Simulation summary

| Formula | Case | Theory | Remark | Quadrupole coupling C_Q of ¹⁷O [MHz] |
|---|---|---|---|---|
| amorphous In-Ga-Zn oxide (In:Ga:Zn = 3:2:1) | O atom (bonded to 2 In and 1 Ga at 1.86 to 2.11 Å) (the higher in coupling of 2 such), defect-free, quenched sample 2 | LAK on r²SCAN geometries | such values missed their lab check; a learned potential made the glass | 5.08 |
| a-InGaO (In:Ga = 3:1) | O atom (bonded to 2 In and 1 Ga; 3.24 Å from the defect) at an O vacancy (charge +2; the missing O was bonded to 4 In; nearest metals In at 2.4 Å, In at 2.5 Å, In at 2.6 Å, In at 3.1 Å and In at 3.2 Å) | LAK on r²SCAN geometries | such values missed their lab check; a learned potential made the glass; includes a lasting rearrangement of the glass | 4.15 |